Computed values

## F8 Ni2 Pt1(001) (C2/m), film thickness 4.2 Å
GAM results
remark: not the ground state; doubtful: it includes the strain energy of another functional's geometry
γ_surf: 0.12 J m-2

## B4 Y1 Zr1(11-20) (P6/mmm), film thickness 9.6 Å
DFT-PBEsol results
γ_surf: 3.10 J m-2

## calcium tungstate(010) (P2/c), film thickness 17.3 Å
revTPSS results
remark: doubtful: it includes the strain energy of another functional's geometry
γ_surf: 0.39 J m-2

## Nb1 Ti1(110) (P4/mmm), film thickness 12.1 Å
r²SCAN+SOC results
γ_surf: 2.13 J m-2

## In5 Sc4 Ti1(101) (P4/mmm), film thickness 9.3 Å
DFT (r2SCAN) results
remark: doubtful
γ_surf: 1.36 J m-2

## As1 Fe2 Ni1(110) (I-4), film thickness 12.9 Å
hybrid DFT (HSE06) results
remark: doubtful: it includes the strain energy of another functional's geometry
γ_surf: 0.53 J m-2

## KPbP (P63mc), (11-20) surface, 4.1 Å film
DFT (r2SCAN) results
γ_surf: 0.38 J m-2

## LiMoOsAl (F-43m), (110) surface, 4.3 Å film
HSEsol results
remark: doubtful: it includes the strain energy of another functional's geometry
γ_surf: 2.55 J m-2